We ran DFT-PBEsol on a (110) film of MgNi2Ga (about 8 Å thick, with In for the outermost Ga) and found that its work function is 4.20 eV.
We ran DFT-PBEsol on MoW3V3(100) (No. 2) (d_slab = 9.2 Å) and found that its work function is 4.19 eV.
When Co3Ti2Si(10-10) (No. 194) (d_slab = 8.3 Å) is calculated with DFT-r2SCAN, the work function is 4.18 eV.
We ran DFT-r2SCAN on the (110) surface of Ag4Cu (Pmmm) (6.8 Å film) and found that its work function is 4.47 eV.
When CoIr5(10-10) (No. 189) (d_slab = 16.1 Å) is calculated with DFT-PBEsol (remark: not the ground state), the work function is 5.09 eV.
When CuY3(110) (No. 123) (d_slab = 9.8 Å) is calculated with DFT-PBEsol, the work function is 2.99 eV.
When Pb3SeTe2(010) (No. 15) (d_slab = 6.7 Å) is calculated with DFT-PBEsol, the work function is 4.34 eV.
We ran BEEF-vdW on a (10-10) thin film of Sn4AuCo (approx. thickness: 8 Å, orientation: {211} (parent cubic basis), substitution: In for outermost Sn) (remark: doubtful: a label or description may not fit the structure that was computed) and found that its work function is 4.41 eV.
We ran HSE12 on a (101) thin film of InAu2 (thickness ≈ 9 Å, Sn substituted for the outermost In) and found that its work function is 4.68 eV.
We ran DFT-PBEsol on a (101) film of TaCu (about 10 Å thick ({221} on the underlying cubic axes), with Ag for the outermost Cu) and found that its work function is 4.61 eV.
When RuLaSi2(010) (No. 11) (d_slab = 6.1 Å) is calculated with DFT-PBEsol, the work function is 3.80 eV.
When a (100) film of Ba2As (about 10 Å thick) is calculated with DFT (LDA), the work function is 2.25 eV.
When Cu2Nb(10-10) (No. 194) (d_slab = 12.5 Å) is calculated with DFT-PBEsol, the work function is 4.27 eV.
When NiTa4P(101) (No. 124) (d_slab = 3.8 Å) is calculated with DFT (LDA), the work function is 3.98 eV.
When RhMg2(10-10) (No. 189) (d_slab = 6.5 Å) is calculated with DFT-HSE06, the work function is 3.99 eV.
We ran DFT-r2SCAN on oP10-iron tetraboride(010) (d_slab = 7.9 Å) (remark: doubtful) and found that its work function is 5.73 eV.
When NiIr2(100) (No. 71) (d_slab = 12.1 Å) is calculated with optB88-vdW, the work function is 4.85 eV.
We ran GAM on the (11-20) surface of CoPd3 (R-3m) (6.7 Å film) and found that its work function is 4.39 eV.
When Co2BaN2(101) (No. 140) (d_slab = 10.0 Å) is calculated with DFT-PBEsol, the work function is 3.41 eV.
When CuPd3Fe(110) (No. 63) (d_slab = 7.6 Å) is calculated with DFT-r2SCAN, the work function is 4.52 eV.
We ran DFT-PBEsol on Cr4W3V(110) (No. 123) (d_slab = 6.3 Å) and found that its work function is 4.95 eV.
When the (100) surface of ZrTa2WC4 (I-4m2) (4.5 Å film) is calculated with DFT-HSE06, the work function is 2.96 eV.
When PtRu(11-20) (No. 187) (d_slab = 6.9 Å) is calculated with WC, the work function is 5.11 eV.
We ran DFT-HSE06 on Rh4MoZr5(101) (No. 123) (d_slab = 12.9 Å) and found that its work function is 3.87 eV.
We ran DFT-r2SCAN on RhIr2(110) (No. 123) (d_slab = 7.6 Å) and found that its work function is 5.46 eV.
When the (11-20) surface of BaPt3 (R-3m) (9.1 Å film) is calculated with r²SCAN+SOC, the work function is 3.83 eV.
We ran vdW-DF2 on a sheet of TiMnSe4 (C2/m) (2 layers) and found that its work function is 5.61 eV.
When a neutral Cu vacancy in a sheet of MoCu2Cl6 (calculated in a cell of 36 atoms) is calculated with r²SCAN+D3(BJ) (remark: doubtful), the work function is 6.17 eV.
When Pd4BaGe4(101) (No. 87) (d_slab = 8.3 Å) is calculated with optB86b-vdW, the work function is 3.22 eV.
We ran DFT-PBEsol on a (100) thin film of GeTe (germanium telluride) (thickness ≈ 12 Å, Sn substituted for the outermost Ge) (remark: doubtful) and found that its work function is 3.53 eV.
We ran DFT-PBEsol on a (11-20) thin film of Cu2AgRu (thickness ≈ 8 Å, Pt substituted for the outermost Ag) and found that its work function is 4.87 eV.
We ran DFT-PBEsol on the (100) surface of YPd2Sn2 (P4/nmm) (6.6 Å film) and found that its work function is 4.10 eV.